First-principles data

tetragonal AlPS$_4$ (P-42c) / r²SCAN / calculated least direct gap 3.35 eV
rhombohedral K$_3$TaTe$_4$ (potassium tantalum telluride) (R3c) / PBE / calculated least direct gap 1.31 eV
tetragonal Pb$_2$CsBr$_5$ / HSE06 / calculated least direct gap 4.11 eV
MgMnSnSe4 (Imma) / r²SCAN / calculated least direct gap 0.37 eV